| Formula | Symmetry | System | Method | Remark | Surface energy [J/m²] |
|---|---|---|---|---|---|
| rhombohedral IrRh2Ni2Al5(11-20) surface | #160 | 8.3 Å film | r2SCAN | - | 1.82 |
| trigonal Mg2LaAs2(11-20) surface | #164 | 10.9 Å film | MS0 | doubtful: it includes the strain energy of another functional's geometry | 0.89 |
| hexagonal Sc2HfB6(10-10) surface | #191 | 18.8 Å film | HSE06 | doubtful: it includes the strain energy of another functional's geometry | 3.30 |
| In4Bi | C2/m | (010) surface, 7.0 Å film | r2SCAN | doubtful: it includes the strain energy of another functional's geometry | 0.32 |
| LaAg5Zn7 | C2 | (100) surface, 9.1 Å film | PET-OMAD-S (machine-learned potential) | - | 1.12 |
| Ti5Ru4Rh | P4/mmm | (110) surface, 4.3 Å film | HSE12 | doubtful: it includes the strain energy of another functional's geometry | 2.66 |
| tetragonal K4AgCl5(100) surface | #79 | 14.3 Å film | HSE06 | - | 0.15 |
| ScHfN2 | R-3m | (11-20) surface, 4.8 Å film | r2SCAN+SOC | doubtful: it includes the strain energy of another functional's geometry | 3.25 |
| SrTe3 | P-421m | (100) surface, 7.8 Å film | HSE06 | doubtful: it includes the strain energy of another functional's geometry | 0.05 |
| monoclinic IrNi5(100) surface | #12 | 15.0 Å film | MACE-MPA-0 (machine-learned potential) | - | 2.45 |
| PtNi2Sn4 | R-3m | (0001) surface, 8.9 Å film | r2SCAN | - | 0.93 |
| rhombohedral La2CoCuO6(11-20) surface | #148 | 5.5 Å film | r2SCAN | - | 0.89 |
| zircon-type LuCrO4(110) surface | - | 4.9 Å film | r2SCAN | - | 0.85 |
| hexagonal LaHfAu2Ga2(11-20) surface | #187 | 8.9 Å film | PBEsol | - | 1.55 |
| TiAgCuAl | P4mm | (110) surface, 8.0 Å film | LDA | doubtful: it includes the strain energy of another functional's geometry | 1.78 |
| tetragonal Ta2NbO6(001) surface | #136 | 13.0 Å film | HSE06 | doubtful: it includes the strain energy of another functional's geometry | 1.91 |